First-principles data

According to r2SCAN+rVV10, Ba6SbP2Cl3 [C2/m] has a volume of 36.3 A^3/atom. According to r2SCAN+rVV10, ScUSe4 [P2/m] has a density-of-states mass m_d* for holes of 1.5 m_e, an effective valence band density of states (300 K) of 4.7e+19 per cm³ and an E(VB) − E(VB−1) in the spin channel of the valence-band maximum of 0.16 eV.